DFT results

Experiment gives TiEuO3 (Pm-3m) a = 3.897 Å (perovskite type). Calculations on cubic TiEuO3 with HSE06 yield a lattice constant a of 3.895 Å.
As measured, Ga3Nd3Ge2O10S3 (P-62c) has a = 10.016, c = 7.337 Å (hexagonal, single crystal). With vdW-DF2, we obtain for Ga3Nd3Ge2O10S3 (space group P-62c) a lattice constant a of 10.352 Å and a lattice constant c of 7.534 Å.